crystal & space group & case & functional & result \\
\hline
RuCoNiAl$_3$ & P4mm, no. 99 & (001) biaxial strain, ε = +1% & PET-OMat-S (machine-learned potential) & energy relative to the unstrained cell 2.205 meV/atom; mean in-plane stress, positive in tension 2.827 GPa \\
Pb$_3$Sn$_3$S$_2$Se$_4$ & P-3m1, no. 164 & uniaxial strain ∥ [1-100]: +2.25%, transverse dimensions constant & PBEsol & energy relative to the unstrained cell 3.819 meV/atom; uniaxial stress, positive in tension 2.013 GPa \\
CdPtSn$_2$O$_6$ & Cmmm, no. 65 & uniaxial strain ∥ [001]: +1.5%, transverse dimensions constant & HSE06 & energy relative to the unstrained cell 2.630 meV/atom; uniaxial stress, positive in tension 4.464 GPa \\
Zn$_6$Te$_5$S & Cm, no. 8 & (001) biaxial strain, ε = +1% & r²SCAN+D3(BJ) & energy relative to the unstrained cell 1.736 meV/atom; mean in-plane stress, positive in tension 1.022 GPa \\
LiScNiSi & F-43m, no. 216 & (001) biaxial strain, ε = -1.2% & r2SCAN & energy relative to the unstrained cell 2.753 meV/atom; mean in-plane stress, positive in tension -2.856 GPa \\
LaCuS$_2$ & P3m1, no. 156 & applied [0001]–[1-100] shear of +2.25% & r²SCAN+SOC & energy relative to the unstrained cell 0.786 meV/atom; shear stress 0.502 GPa \\
HgSe & P3221 & -2.25% uniaxial strain along [1-100], other dimensions held & LDA & energy relative to the unstrained cell 3.046 meV/atom; uniaxial stress, positive in tension -1.563 GPa \\
Nb$_4$VCrC$_2$N$_4$ & Cm, no. 8 & (100) biaxial strain, ε = +3% & PET-OMAD-S (machine-learned potential) & energy relative to the unstrained cell 36.30 meV/atom; mean in-plane stress, positive in tension 18.31 GPa \\
Pb3SnSTe3 & R3m & +2% uniaxial strain along [0001] & r2SCAN & energy relative to the unstrained cell 0.739 meV/atom; uniaxial stress, positive in tension 0.425 GPa \\
stannite Cu$_2$HgSnSe$_4$ & I-42m, no. 121 & applied [001]–[110] shear of +3% & PBEsol & energy relative to the unstrained cell 2.039 meV/atom; shear stress 0.893 GPa \\
rutile TiO$_2$ & - & applied [110]–[001] shear of +5.4% & PET-MAD-S 1.6+D3(BJ) (machine-learned potential) & energy relative to the unstrained cell 11.44 meV/atom; shear stress 6.624 GPa \\
Si$_5$C$_3$ & I-42m, no. 121 & +3% [001] uniaxial strain & r2SCAN & energy relative to the unstrained cell 8.773 meV/atom; uniaxial stress, positive in tension 7.721 GPa \\